Calculated properties

| Crystal | Space group | System | Functional | Remark | Result |
|---|---|---|---|---|---|
| Ni₂GeSi | No. 25 | +2.4% uniaxial strain along [100] | DFT-PBE | - | volume 12.6 Å³ per atom |
| NbRu | P4/mmm | -0.5% uniaxial strain along [110] | SevenNet-0 (machine-learned potential) | - | energy relative to the unstrained cell 0.060 meV/atom; uniaxial stress, positive in tension -0.242 GPa |
| In₃GaPAs₃ | No. 160 | +1.5% uniaxial strain along [11-20] | GFN1-xTB (tight binding) | - | energy relative to the unstrained cell 0.856 meV/atom; uniaxial stress, positive in tension 0.715 GPa |
| yttrium tantalate | No. 115 | - | rSCAN | doubtful | electron effective mass 0.90 electron masses |